First-principles data

| Formula | Space group | Theory | Remark | Calculated band gap [eV] | observed |
|---|---|---|---|---|---|
| AlCuMg | P-62m, No. 189 | HSE | - | 0.00 | - |
| cadmium sulfide | P3221, No. 154 | HSE06+D3(BJ) | doubtful | 1.24 | CdS (phase not stated): band gap 2.42 eV (direct, bulk) |
| CdAg2GeS2Te2 | C2, No. 5 | MS2 | - | 0.40 | - |
| ZnBeTe2 | I-42d, No. 122 | HSE | - | 2.77 | - |